First-principles data

formula	space group	case	method	result
GaN	-	molybdenum substitutional on gallium, charge +1, spin 1, about C3v symmetry, nucleus: N with 1 Mo at 1.97 Å and 3 Ga at 1.98 to 1.99 Å, 1.97 Å from the atom with the most spin, mean of 3 alike	HSE06 hybrid DFT	isotropic hyperfine parameter A_iso of ¹⁴N -2.69 MHz; ¹⁴N dipolar HFCC A_dip (A∥ = A_iso + 2A_dip) -0.85 MHz; ¹⁴N NQCC -0.48 MHz; quadrupolar asymmetry parameter η_Q 0.49; site spin magnetisation (Voronoi-cell integration) 0.055 electrons; l = 0 projected spin population in the atom's PAW sphere -0.002 electrons
AlN	-	sulfur substitutional on nitrogen paired with a magnesium substitutional on aluminum, charge +1, spin 1/2, about Cs symmetry, nucleus: N with 4 Al at 1.87 to 1.90 Å, 2.92 Å from the atom with the most spin, mean of 2 alike	PBEsol on HSE06 geometries	isotropic hyperfine parameter A_iso of ¹⁴N 0.80 MHz; ¹⁴N dipolar HFCC A_dip (A∥ = A_iso + 2A_dip) 2.56 MHz; ¹⁴N NQCC 0.13 MHz; site spin magnetisation (Voronoi-cell integration) 0.048 electrons
h-BN	P63/mmc	C on B's site next to Mg on B's site, at the measured lattice, charge +1, spin 1/2, about C1 symmetry, nucleus: N with 2 B at 1.40 to 1.41 Å and 1 Mg at 1.94 Å, 2.66 Å from the atom with the most spin	DD-PBE0 on HSE06 geometries	isotropic hyperfine parameter A_iso of ¹⁴N 39.9 MHz; ¹⁴N dipolar HFCC A_dip (A∥ = A_iso + 2A_dip) 13.4 MHz; ¹⁴N NQCC -1.29 MHz; site spin magnetisation (Voronoi-cell integration) 0.251 electrons
beta-Si₃N₄	-	palladium substitutional on silicon, charge +1, spin 1/2, about Cs symmetry, nucleus: N with 2 Si at 1.72 to 1.74 Å and 1 Pd at 1.96 Å, 1.96 Å from the atom with the most spin, mean of 2 alike	HSE06 hybrid DFT	isotropic hyperfine parameter A_iso of ¹⁴N 6.25 MHz; ¹⁴N dipolar HFCC A_dip (A∥ = A_iso + 2A_dip) 11.1 MHz; ¹⁴N NQCC 3.90 MHz; quadrupolar asymmetry parameter η_Q 0.74; site spin magnetisation (Voronoi-cell integration) 0.171 electrons; l = 0 projected spin population in the atom's PAW sphere 0.004 electrons